Calculated properties

PBEsol gives the (010) facet of YWN₃ (Pmc2₁, No. 26) (5.9 Å thick) an ionization energy of 5.29 eV.
MVS gives Ag₆Ni₂RhAu₃ (Cmmm, No. 65) a D(E) averaged from about 0.4 eV below to about 0.4 eV above E_F of 0.887 states/eV per atom.